DFT results

r2SCAN gives tetragonal LaRh2GeSb (P4/nmm, tetragonal) a nearest-neighbour Rh–Ge distance of 2.49 Å, a nearest-neighbour Rh–Sb distance of 2.60 Å and a nearest-neighbour La–Ge distance of 3.26 Å.